DFT results

With ωB97M(2) with measured sublimation enthalpies, we obtain for the reaction Ru(acac)2(CO)2(g) + 9 O2(g) → Ru(s) + 12 CO2(g) + 7 H2(g) (acac: acetylacetonate) (remark: the same calculation in ωB97M-V missed its lab check) a ΔH(298 K) of reaction of -36.55 eV.
Calculations on the reaction MoO2I2(g) + 3/2 Si2H6(g) → Mo(s) + SiI2(g) + 2 SiO(g) + 9/2 H2(g) with ωB97M(2) with measured sublimation enthalpies (remark: the same calculation in ωB97M-V missed its lab check) yield a ΔH(298 K) of reaction of 2.30 eV.